First-principles data

We ran GGA-PBE on Ba2ScNbO6 [P4/mmm] (P4/mmm site ordering, fraction of unlike pairs = 33%) (remark: doubtful: it includes the strain energy of another functional's geometry) and found that its relative energy E_rel (reference: Fm-3m ordering) is 50.64 meV/atom.

When Cs2ScAgCl6 [P4/mmm] (P4/mmm site ordering, fraction of unlike pairs = 33%) is calculated with DFT-LDA (remark: doubtful: it includes the strain energy of another functional's geometry), the relative energy E_rel (reference: Fm-3m ordering) is 57.49 meV/atom.